DFT results

ScPt2In (I4/mmm) was studied in r²SCAN, where its total magnetic moment per atom equals 0.00 μB per atom.